DFT results

Cu2Al2Se3Te [C2] | GGA-PBEsol | E_f -0.51 eV atom⁻¹
Zr3In [P63/mmc] | GGA-PBEsol | theoretical VBM–CBM gap 0.00 eV
Co4Pd3Pt3Ni2 [P1] | HSE06 hybrid DFT | N(E) within ~0.4 eV of E_F 0.300 states/eV per atom | spin polarization near the Fermi level -19.93 % | max. atomic spin moment m_s 2.318 μB
ScHfAu4 [C2/m] | HSE06 hybrid DFT | theoretical VBM–CBM gap 0.00 eV
Sc3Mn2PdGe3 [Amm2], (0 1 0) face, thickness t = 5.6 Å | GGA-PBEsol (remark: not the ground state) | magnetic moment per atom 0.80 Bohr magnetons per atom
Ga2Al10SiAs5Sb6 [Cm], close pair | MS1 (remark: doubtful: it includes the strain energy of another functional's geometry) | energy change ΔE on forming the pair from isolated defects 0.021 eV
IrRh2Ni2Al5 [P4/mmm] | PET-OMat-S (machine-learned potential) | bulk elastic modulus 183 GPa
TaW2Mo [P4/mmm], substitutional Sc impurity at the Ta site, substituted fraction x = 1/8 | optB88-vdW (remark: doubtful: it includes the strain energy of another functional's geometry) | substitution energy 0.84 eV
SnGe2SiSe8 [P2], substitutional Cl impurity at the Se site (next to 1 Si and 1 Sn), substituted fraction x = 1/16 | DFT-LDA (remark: doubtful: it includes the strain energy of another functional's geometry) | substitution energy -0.21 eV
InNiSb [F-43m], (1 1 0) face, thickness t = 6.6 Å | DFT-LDA | specific surface energy 0.99 J/m²
Sn2GeSi2 [P-1] | r2SCAN meta-GGA | lattice parameter a 4.178 angstrom | lattice constant b 5.967 angstrom | length of lattice vector c 11.03 angstrom
NbPd8 [I4/mmm], (1 0 0) face, thickness t = 16.5 Å | r2SCAN meta-GGA | theoretical VBM–CBM gap 0.00 eV